Calculated properties

1. gaseous CHClI, name: chloroiodomethyl radical: PBE0-D3(BJ)//ωB97X-D3(BJ) (remark: not checked against measurements) IP_vert 8.19 eV, E(neutral) − E(anion) with both at the neutral equilibrium geometry 0.55 eV, electron affinity E(optimized neutral) − E(optimized anion) 1.51 eV, anion vertical electron detachment energy (VEDE) 2.50 eV
2. gaseous [NbF5]2, name: niobium pentafluoride dimer: r2SCAN-D4//ωB97X-D3(BJ) (remark: not checked against measurements) IP_vert 13.40 eV, adiabatic ionization energy 12.69 eV, E(neutral) − E(anion) with both at the neutral equilibrium geometry 2.23 eV, electron affinity E(optimized neutral) − E(optimized anion) 2.64 eV, anion vertical electron detachment energy (VEDE) 3.47 eV
3. gaseous InH2(NEt2), name: (diethylamido)dihydridoindium: B2GP-PLYP-D3(BJ)//ωB97X-D3(BJ) (remark: not checked against measurements) IP_vert 7.75 eV, adiabatic ionization energy 7.15 eV, electron affinity E(optimized neutral) − E(optimized anion) 0.39 eV, anion vertical electron detachment energy (VEDE) 1.13 eV
4. gaseous SbMe2(SMe), name: (methanethiolato)dimethylantimony: PBE0-D3(BJ)//ωB97X-D3(BJ) (remark: not checked against measurements) IP_vert 8.20 eV, adiabatic ionization energy 7.75 eV, electron affinity E(optimized neutral) − E(optimized anion) 0.08 eV, anion vertical electron detachment energy (VEDE) 0.80 eV
5. gaseous BMe2(NHtBu), name: (tert-butylamino)dimethylborane: r2SCAN-D4//ωB97X-D3(BJ) (remark: this method's mean absolute error is over its lab check's limit) IP_vert 8.97 eV
6. gaseous Ir(C5Me5)(CO)2, name: dicarbonyl(pentamethylcyclopentadienyl)iridium: B2GP-PLYP-D3(BJ)//ωB97X-D3(BJ) (remark: not checked against measurements) IP_vert 6.92 eV, adiabatic ionization energy 6.77 eV
7. gaseous Al(tBu), name: (tert-butyl)aluminium: r2SCAN-D4//ωB97X-D3(BJ) (remark: this method's mean absolute error is over its lab check's limit) IP_vert 7.01 eV
8. gaseous Mo(C4H6), name: (butadiene)molybdenum: CCSD(T)//ωB97X-D3(BJ) (remark: not checked against measurements; a ground state's spin is unsure) IP_vert 6.07 eV, adiabatic ionization energy 5.79 eV, E(neutral) − E(anion) with both at the neutral equilibrium geometry 0.69 eV, electron affinity E(optimized neutral) − E(optimized anion) 0.70 eV, anion vertical electron detachment energy (VEDE) 0.80 eV